{"compound": "InGaZnO4 (amorphous, low density, 4.75 g/cm³)", "system": "H atom (neighbours Zn at 1.80 Å (which has 3 O), In at 1.95 Å (5 O), Zn at 2.07 Å (3 O); nearest O at 2.66 and 2.77 Å; H at 2.17 Å) at an O vacancy holding two H (charge +1; as two H on metals; the missing O was bonded to 1 In and 3 Zn; nearest metals Zn at 1.8 Å, In at 2.0 Å, Zn at 2.1 Å, Zn at 3.0 Å and Zn at 3.1 Å)", "method": "LAK on r2SCAN geometries", "remark": "a learned potential made the glass; the structure isn't a minimum in HSE06; this form is never the stable one in HSE06", "isotropic ¹H hyperfine coupling [MHz]": 177, "principal ¹H hyperfine value (smallest in size) [MHz]": 173, "principal ¹H hyperfine value (middle in size) [MHz]": 175, "principal ¹H hyperfine value (largest in size) [MHz]": 182}